First-principles data

1. second TS in the aqueous Sc-N bond-breaking reaction between HCl and the Sc(OH)$_{2}$(H$_{2}$O)-NHSc(OH)$_{2}$(H$_{2}$O) cluster model of ScN, 3 further explicit waters, etchant at 1 mol/L, its parts already together, a path on which the metal first binds the new group; at this point: Sc-N breaks and H transfer: B3LYP-D4/C-PCM r(Sc–N_leaving) 2.986 Å, imaginary frequency magnitude 141 cm^-1